Computed values

Within LDA, AsRbSn (R3m) is found to have a direction-averaged hole mass m_h (harmonic mean) of 0.203 mₑ. Cu3PSe4 (P-43m) was studied in r2SCAN (remark: without LO-TO splitting), where its highest Γ-point phonon frequency equals 316 cm^-1.